First-principles data

Within r2SCAN+rVV10, Y2CoRu2 (Immm) is found to have a formation enthalpy of -0.23 eV/atom.